First-principles data

Formula, Method, Remark, "ΔE_hop, easy direction [eV]"
isolated Y adatom on Pd(111), RPBE, the same calculation in r2SCAN+rVV10 missed its lab check on barriers; the slab's magnetism may be an artefact, 0.091